First-principles data

monoclinic TeAsI [No. 11], neutral arsenic-on-iodine antisite, 24-atom cell by HSE06+D3(BJ) → computed widest gap near the Fermi level 1.438 eV, computed gap between filled and empty levels 0.000 eV